Computed values

r²SCAN+rVV10 predicts that Na<sub>2</sub>O<sub>2</sub> (space group I4<sub>1</sub>/a) has a D<sub>calc</sub> of 2.32 g/cm3 and an atomisation energy per atom of 3.06 eV/atom. In the lab, Na2O2 (hexagonal, P-62m) shows a density of 2.6 g/cm³.
r²SCAN+U gives Tl<sub>2</sub>CoFeO<sub>6</sub> (space group R3) a D<sub>calc</sub> of 9.28 g/cm3 and an energy relative to competing phases of 62 meV atom⁻¹.
r²SCAN gives Sr<sub>3</sub>NiC<sub>6</sub> (space group P6<sub>3</sub>/m) a D<sub>calc</sub> of 3.32 g/cm3, an energy relative to competing phases of -12 meV atom⁻¹ and an atomisation energy per atom of 5.74 eV/atom.
r²SCAN+rVV10 gives SiS2 (space group P21/c) a D<sub>calc</sub> of 2.23 g/cm3, an energy relative to competing phases of -460 meV atom⁻¹ and an atomisation energy per atom of 4.41 eV/atom. In the lab, SiS2 (Ibam) shows a density of 2020 kg/m³ (298 K) and a cohesive energy of 4.21 eV per atom (heats of formation).
r²SCANh predicts that Sc<sub>3</sub>RuC<sub>4</sub> (space group Immm) has a D<sub>calc</sub> of 5.15 g/cm3.
r²SCAN gives Ta<sub>2</sub>NiH<sub>2</sub> (space group I-4) a D<sub>calc</sub> of 13.65 g/cm3, an atomisation energy per atom of 5.21 eV/atom and a density of states at the Fermi level of 0.43 per eV per atom.
r²SCAN gives TeO<sub>2</sub> (space group I2<sub>1</sub>2<sub>1</sub>2<sub>1</sub>) a D<sub>calc</sub> of 5.29 g/cm3, an energy relative to competing phases of 260 meV atom⁻¹, an atomisation energy per atom of 3.45 eV/atom and a density of states at the Fermi level of 0.02 per eV per atom. In the lab, TeO2 (P41212) shows a density of 6.02 g/cm³ (298 K) and a cohesive energy of 241.8 kcal/mol.
r²SCAN gives TiMoP4 (space group Cm) a D<sub>calc</sub> of 4.93 g/cm3, an energy relative to competing phases of 63 meV atom⁻¹, an atomisation energy per atom of 4.66 eV/atom and a density of states at the Fermi level of 0.05 per eV per atom.
r²SCAN+rVV10 gives Li<sub>12</sub>(PO<sub>2</sub>S<sub>2</sub>)(PO<sub>4</sub>)<sub>3</sub> (space group Cm) a D<sub>calc</sub> of 2.43 g/cm3, an energy relative to competing phases of 47 meV atom⁻¹ and an atomisation energy per atom of 4.87 eV/atom.
r²SCAN predicts that Lu<sub>2</sub>RuZn (space group Fm-3m) has a D<sub>calc</sub> of 11.14 g/cm3, an energy relative to competing phases of 52 meV atom⁻¹, an atomisation energy per atom of 4.55 eV/atom and a density of states at the Fermi level of 0.54 per eV per atom.
r²SCAN+rVV10 predicts that ThTi2O6 (space group P-31m) has a D<sub>calc</sub> of 6.28 g/cm3, an energy relative to competing phases of 19 meV atom⁻¹ and an atomisation energy per atom of 7.35 eV/atom. Measurements on ThTi2O6 (β, brannerite, C2/m) find a density of 6.08 g/cm³ (single crystal, from lattice constants, X-ray).
r²SCAN+rVV10 gives CsCuMgTe2 (space group P3m1) a D<sub>calc</sub> of 4.88 g/cm3, an energy relative to competing phases of 87 meV atom⁻¹ and an atomisation energy per atom of 3.17 eV/atom.